DFT results

| formula | system | method | remark | E_rel of the parent crystal (reference: bulk monoclinic P21/c) [meV per cation] | vacuum level difference between the polar faces (positive minus negative) [eV] |
|---|---|---|---|---|---|
| a free-standing (101) film of 8 cation layers cut from polar orthorhombic (Pca21) Hf0.5Zr0.5O2 | polar axis c, Hf and Zr in alternate planes, with 3 × (O added as a peroxide) on each face per 37 Å² cell | PBEsol on r²SCAN+rVV10 geometries | not checked against measurements | 55.2 | -1.77 |